Calculated properties

AuZr$_2$O$_2$ [I4/mmm, no. 139] | r²SCAN | interband imaginary permittivity ε″ at 3 eV 3.8 | interband imaginary permittivity ε″ at 5 eV 11